interstitial oxygen in amorphous indium gallium zinc oxide (In:Ga:Zn = 4:2:3), at a site where it rests at charge 0 as a peroxide ion, with O bonded to Ga at 1.89 Å, Zn at 2.09 Å, and O bonded to Ga at 2.05 Å, Zn at 2.25 Å, In at 2.40 Å, Fermi level at the conduction band minimum, against ½O2
functional: r²SCAN
remark: a learned potential made the glass; not checked against measurements, and a related check on crystals missed; one site in one model
ΔEf (charge 0): 0.62 eV
ΔEf (charge -2): -0.09 eV

substitutional F at the O site in amorphous InGaZnO4, O site originally coordinated by Ga (1.83 Å) and two Zn (1.93, 1.96 Å), EF at the CBM, referenced to ½F2 and ½O2
functional: HSE
remark: a learned potential made the glass; not checked against measurements; one site in one model
ΔEf (charge +1): -0.86 eV

an interstitial O2 molecule in amorphous In-Ga oxide (In:Ga = 1:5), at a site beside a void where it rests at charge 0 as a triplet O2 molecule, with O bonded to no metal, and O bonded to Ga at 2.34 Å, Fermi level at the conduction band minimum, against O2 gas
functional: r²SCAN
remark: a learned potential made the glass; not checked against measurements, and a related check on crystals missed; without dispersion; one site in one model
ΔEf (charge 0): 0.71 eV
ΔEf (charge -1): -0.38 eV
ΔEf (charge -2): -0.91 eV

Cl on O's site in amorphous In-Ga-Zn oxide (In:Ga:Zn = 1:1:2), at an O site originally bonded to Zn at 1.94 Å, Zn at 2.00 Å, In at 2.12 Å, Ga at 2.14 Å, Fermi level at the conduction band minimum, against ½Cl2 and ½O2
functional: DD-PBE0
remark: a learned potential made the glass; not checked against measurements; one site in one model; includes a lasting rearrangement of the glass
ΔEf (charge -1): 2.87 eV

cyclic surface species [CH(SiI2)CHCHCHCH] on the Si termination of TaSi2(10-12)
functional: optB88-vdW//rev-vdW-DF2
remark: the same calculation in rev-vdW-DF2 missed its lab check; some starts fell apart, so it may be short-lived
formation energy (gas-phase reference states: HI, SiH4, CH4, H2): 2.42 eV

SiHI2 on tetragonal WSi2(112) with Si termination
functional: rev-vdW-DF2
remark: this method missed its lab check; some starts fell apart, so it may be short-lived
formation energy taking HI(g), SiH4(g) and H2(g) as reference states: -2.70 eV

hydrogen interstitial near the heterointerface of an amorphous HfO2 film on amorphous InGa3Zn2O8, 3.3 Å into the amorphous InGa3Zn2O8 from interface 2, bonded to 1 O at charge +1, bonded to 1 O at charge -1, Fermi level at the VBM of amorphous InGa3Zn2O8, against H2 molecules
functional: HSE
remark: one site in one model; includes a wider rearrangement of the stack; the H stays a proton, with its electrons on the stack's own atoms; not converged with the cell's size; not checked against measurements
ΔEf, charge state -1: 3.94 eV

N-doped amorphous In-Ga-O (one N_O, In:Ga = 1:2), O position with first-shell Ga at 1.94, 1.97 Å and In at 2.19 Å in the undefected host, EF at the CB minimum, (1/2)N2 and (1/2)O2 as energy references
functional: HSE06 (relaxed in HSE06)
remark: a learned potential made the glass; not checked against measurements, and a related check on crystals missed; one site in one model
ΔEf (charge +1): 5.94 eV
ΔEf (charge 0): 4.75 eV
ΔEf (charge -1): 3.93 eV

molecule of N2 occupying an interstice in an amorphous oxide of In and Zn in the atomic ratio 1:2, site: beside a void, species at charge 0: N2 molecule, metal bonds: none for one N and In at 2.45 Å for the other, Fermi level: CBM, reference: N2 gas
functional: DD-PBE0
remark: a learned potential made the glass; not checked against measurements; without dispersion; one site in one model
ΔEf (charge 0): 1.59 eV

AlCpCl adsorbed on Al-terminated RuAl(100)
functional: RPBE//rev-vdW-DF2
remark: the same calculation in rev-vdW-DF2 missed its lab check
formation energy w.r.t. Al(s) + CH4(g) + HCl(g) + H2(g): 5.15 eV

AlH(CH3)2Cl surface species on an Al3Ti(110) slab with aluminum termination
functional: r2SCAN+rVV10//rev-vdW-DF2
remark: the same calculation in rev-vdW-DF2 missed its lab check
formation energy w.r.t. Al(s) + CH4(g) + HCl(g) + H2(g): -1.34 eV

O vacancy near the amorphous Al2O3/amorphous InGaZnO4 interface, a-InGaZnO4 side, 2.4 Å from interface 1, local coordination 2 Ga + 1 Zn, Fermi level at the valence band maximum of a-InGaZnO4, O2 molecule reference
functional: HSE
remark: one site in one model; not checked against measurements
ΔEf, charge state +1: 1.53 eV
ΔEf, charge state 0: 3.89 eV

CH2/Mo(111)
functional: optB88-vdW//rev-vdW-DF2
remark: the same calculation in rev-vdW-DF2 missed its lab check
formation energy with CH4(g) and H2(g) as reference states: 0.51 eV

SiH2SiH2 adsorbed on Si-terminated CoSi2(111)
functional: RPBE//rev-vdW-DF2
remark: the same calculation in rev-vdW-DF2 missed its lab check; a bond is so stretched that an adsorbate may be little more than its pieces; some starts fell apart, so it may be short-lived
formation energy with SiH4(g) and H2(g) as reference states: -0.78 eV

N-doped amorphous In-Ga-O (one N_O, In:Ga = 3:1), site mean, EF set to the CBM, μ values = ½E(N2) and ½E(O2)
functional: HSE
remark: a learned potential made the glass; not checked against measurements, and a related check on crystals missed
ΔEf (charge +1): 5.03 eV
ΔEf (charge -1): 4.10 eV

SiClOC(CH3)(CHC(CH3)(O)) adsorbed on Si-terminated MnP-type RhSi(011) (axes b < a < c)
functional: r2SCAN+rVV10//rev-vdW-DF2
remark: the same calculation in rev-vdW-DF2 missed its lab check
formation energy with respect to gaseous CH4, H2O, SiH4, HCl and H2: 1.51 eV

interstitial fluorine in amorphous indium gallium zinc oxide (In:Ga:Zn = 3:1:1), fluoride site at q = -1, F–In bond lengths 2.11 and 2.30 Å, Fermi level at the CBM, referenced to ½F2
functional: DD-PBE0
remark: a learned potential made the glass; not checked against measurements; one site in one model
ΔEf (charge -1): -2.99 eV

F-doped amorphous Ga-Zn-O (one F_O, Ga:Zn = 1:2), O position with first-shell Ga at 1.86, 1.87 Å and Zn at 2.00 Å in the undefected host, EF at the CB minimum, (1/2)F2 and (1/2)O2 as energy references
functional: DD-PBE0
remark: a learned potential made the glass; not checked against measurements; one site in one model; includes a lasting rearrangement of the glass
ΔEf (charge -1): 0.12 eV

an O vacancy near the interface of HfO2/SiO2 on Si(001), 0.1 Å into the amorphous SiO2 from interface 2, the first interface of SiO2 with HfO2, at a site bonded to 2 Hf + 1 Si, Fermi level at the VBM of Si, against O2 molecules
functional: r²SCAN
remark: one site in one model; not converged with the cell's size; not checked against measurements
ΔEf, charge state +2: 5.62 eV

interstitial chlorine in amorphous indium gallium zinc oxide (In:Ga:Zn = 1:2:1), site that at charge -1 holds Cl as chloride bridging one Ga cation at 2.32 Å and two Zn cations at 2.70 and 2.79 Å, Fermi energy at the conduction band bottom, half of one Cl2 molecule as reference
functional: r²SCAN
remark: a learned potential made the glass; not checked against measurements; one site in one model
ΔEf (charge -1): -0.73 eV

one excess H2O in molecular or dissociated (2 OH) form in a-InGaZnO (In/Ga/Zn = 3/1/2), at a site beside a void where it rests at charge 0 as two hydroxyls, with O bonded to Zn at 2.06 Å, In at 2.14 Å, and O bonded to Ga at 1.96 Å, In at 2.34 Å, Fermi level at the conduction band minimum, against water vapour
functional: HSE06 (relaxed in HSE06)
remark: a learned potential made the glass; not checked against measurements, and a related check on crystals missed; without dispersion; one site in one model
ΔEf (charge 0): -0.74 eV

CCHCH2CHCCHCH2CO adsorbed on Ir(111)
functional: rev-vdW-DF2
remark: this method missed its lab check
formation energy taking CH4(g), H2O(g) and H2(g) as reference states: 6.67 eV

hydrogen interstitial near the heterointerface of an amorphous Al2O3 film on amorphous SiO2, 4.9 Å from interface 2 in a-Al2O3, bonded to 1 O for q = +1 and to 2 Al for q = -1, EF at the VBM of a-Al2O3, relative to H2 molecules
functional: HISS
remark: one site in one model; includes a wider rearrangement of the stack; not converged with the cell's size; not checked against measurements
ΔEf, charge state -1: 4.88 eV

interstitial oxygen in amorphous indium gallium zinc oxide (In:Ga:Zn = 2:3:1), at a site where it rests at charge 0 as a peroxide ion, with O bonded to Ga at 1.94 Å, In at 2.25 Å, Ga at 2.29 Å, and O bonded to In at 2.21 Å, In at 2.35 Å, Fermi level at the conduction band minimum, against ½O2
functional: r²SCAN
remark: a learned potential made the glass; not checked against measurements, and a related check on crystals missed; a single hole may be bound too weakly; one site in one model; a lower form of another sort isn't counted
ΔEf (charge -1): 0.39 eV

Ni(CH2CHCH2)Cp adsorbed on Al/Ni-terminated NiAl(110) precovered with 0.6 Ni(Cp) per nm², A = 1.64 nm²
functional: r2SCAN+rVV10//rev-vdW-DF2
remark: the same calculation in rev-vdW-DF2 missed its lab check on clean surfaces
formation energy (against Ni(CH2CHCH2)Cp(g)): -0.77 eV

SiH3SiH2 adsorbed on Ru(0001) precovered with 11.8 O per nm², 1.02 nm² cell
functional: rev-vdW-DF2
remark: this method missed its lab check on clean surfaces
formation energy with SiH4(g) and H2(g) as reference states: -0.97 eV

MoSi2 (I4/mmm), neutral Si vacancy, rich limits set by the pure elements or spontaneous vacancies, ignoring other compounds
functional: optB86b-vdW on r2SCAN geometries
remark: not checked against measurements; may not be converged with the cell's size
E_f (Mo-rich): 1.59 eV
E_f (Si-rich): 2.27 eV

Al(CH3) adsorbed on IrAl(110) exposing both Al and Ir atoms
functional: RPBE//rev-vdW-DF2
remark: the same calculation in rev-vdW-DF2 missed its lab check
energy of formation from Al(s), CH4(g) and H2(g): -1.00 eV

cyclic surface species [CCHCHCHCHCH] on the Si termination of Mo3Si(110)
functional: optB88-vdW//rev-vdW-DF2
remark: the same calculation in rev-vdW-DF2 missed its lab check
formation energy with CH4(g) and H2(g) as reference states: 6.07 eV

interstitial O in amorphous Ga-Zn oxide (Ga:Zn = 1:5), at a site where it rests at charge 0 as a peroxide ion, with O bonded to Zn at 2.03 Å, Zn at 2.04 Å, and O bonded to Zn at 1.90 Å, Zn at 2.16 Å, Fermi level at the conduction band minimum, against ½O2
functional: HSE
remark: a learned potential made the glass; not checked against measurements, and a related check on crystals missed; one site in one model
ΔEf (charge 0): 0.90 eV
ΔEf (charge -2): -1.85 eV

SiCl2SiCl3 adsorbed on the NiSi (010) facet terminated by nickel and silicon (b axis shortest, c axis longest)
functional: rev-vdW-DF2
remark: this method missed its lab check
formation energy taking HCl(g), SiH4(g) and H2(g) as reference states: -5.43 eV

CH2COH/Rh(111)
functional: RPBE//rev-vdW-DF2
remark: the same calculation in rev-vdW-DF2 missed its lab check
formation energy taking CH4(g), H2O(g) and H2(g) as reference states: 2.97 eV